DFT results

We ran LAK ΔSCF on r2SCAN geometries on an O atom (neighbours Ga at 1.87 Å (which has 4 O), Zn at 2.02 Å (4 O), Zn at 2.05 Å (4 O), Ga at 2.13 Å (4 O); 2.53 Å from the defect) at an O vacancy holding two H (charge 0; as two H on metals; the missing O was bonded to 2 In, 1 Ga and 1 Zn; nearest metals Ga at 1.7 Å, Zn at 2.1 Å, In at 2.5 Å, In at 2.8 Å and Ga at 2.9 Å) in a-InGaZnO4 at a low density of 5.53 g/cm³ (remark: not checked against measurements; a learned potential made the glass) and found that its O 1s chemical shift in binding energy, referenced to the average of all O sites in the defect-free film is 0.12 eV.